orthorhombic Ca2Si (Pnma), (101) face, terminated by CaSi over Ca, from the bulk band edges
functional: r2SCAN
electron affinity (EA): 2.61 eV